Computed values

crystal	symmetry	theory	bulk modulus [GPa]
monoclinic C2La2Te	C2/c	DFT-r2SCAN	67
rhombohedral AsBeLiO4	R3	DFT-r2SCAN	100